{"compound": "N3Sc2Ta", "space_group": "P63/mmc, no. 194", "system": "(20-21) face", "method": "DFT-r2SCAN", "surface energy [J/m2]": 2.33}
{"compound": "TiW3", "space_group": "Immm, no. 71", "system": "(112) face", "method": "DFT-r2SCAN", "surface energy [J/m2]": 3.08}